Calculated properties

Calculations on a (11-20)-oriented surface of ordered K1.5Na1.5Bi in P3m1, #156 (14.1 Å film) with HSE06 yield a calculated band gap of 0.4 eV. Calculations on PtAs in P6_3/mmc, #194 with HISS yield a calculated band gap of 0.0 eV. Calculations on CdCa2I6 in C2/m, #12 with HISS yield a calculated band gap of 3.9 eV. Calculations on WSi in P4/nmm, #129 with HISS yield a calculated band gap of 0.0 eV. Calculations on a (110)-oriented surface of In4Rh5Mn in P4/mmm, #123 (4.5 Å film) with HSE03 yield a calculated band gap of 0.0 eV. Calculations on HgBeS2 in Pna2_1, #33 with HSE12s yield a calculated band gap of 2.7 eV. With r2SCAN, we obtain for a (101)-oriented surface of ZnPt3V2 in P4/mmm, #123 (10.6 Å film) (remark: doubtful) a calculated band gap of 0.0 eV. With PBEsol, we obtain for a (100)-oriented surface of Al4Fe3 in I4/mmm, #139 (7.4 Å film) a calculated band gap of 0.0 eV. Calculations on a (110)-oriented surface of ordered TiGe0.5Si1.5 in Pmm2, #25 (4.5 Å film) with optPBE-vdW yield a calculated band gap of 0.0 eV. As measured, IrThSi3 (I4mm) has a band gap of 0 eV (tI10, a metal, no gap). Calculations on IrThSi3 in I4mm, #107 with HSE06 yield a calculated band gap of 0.0 eV. With HSE06, we obtain for a (0001)-oriented surface of rhombohedral Ni3Se2 (9.5 Å film) a calculated band gap of 0.0 eV. Calculations on SnKH in Ama2, #40 with PBEsol yield a calculated band gap of 0.4 eV. With HSE06, we obtain for Ag3Cs3As2 in R-3m, #166 a calculated band gap of 2.1 eV. Calculations on a sheet of SbSeCl in P63mc (1 layer) with HSE06+D3 yield a calculated band gap of 1.9 eV. Calculations on a (111)-oriented slab of Co6Hf2B (about 9 Å thick (on the ordered crystal's own axes)) with PBEsol+DMFT yield a calculated band gap of 0.0 eV. With HISS, we obtain for a (010)-oriented surface of Ir6NbTi5 in Immm, #71 (10.5 Å film) a calculated band gap of 0.0 eV. With r2SCAN, we obtain for a (11-20)-oriented surface of BiSnTi4N2 in P-6m2, #187 (4.8 Å film) a calculated band gap of 0.0 eV. When bulk SiSe2 (phase not stated) is measured, the band gap is 2.4 eV. Calculations on a two-dimensional crystal of SiSe2 in P-4m2, #115 (1 layer) with rSCAN yield a calculated band gap of 1.5 eV. With r2SCAN, we obtain for the (100) surface of Cs2HgClBr3 in Immm (8.2 Å film) a calculated band gap of 1.6 eV. With HISS, we obtain for a (110)-oriented surface of SnCu2Sc2 in Cmmm, #65 (7.9 Å film) a calculated band gap of 0.0 eV. With HSEsol+SOC, we obtain for the (0001) surface of TaSn2 in P6422 (7.4 Å film) a calculated band gap of 0.0 eV. With HSE06, we obtain for CdPb4S5 in Immm, #71 a calculated band gap of 1.1 eV. Calculations on a (001)-oriented slab of Ga2V2Nb (about 10 Å thick ({110} on the underlying tetragonal axes), with W for the outermost V) with HSE12s yield a calculated band gap of 0.0 eV. Calculations on the (110) surface of Zn2CdS3 in Cmc21 (5.8 Å film) with r2SCAN yield a calculated band gap of 2.8 eV.